Computed values

1. SrMn2P4 in Fddd: DFT (PBE) E$_f$ -0.59 eV atom⁻¹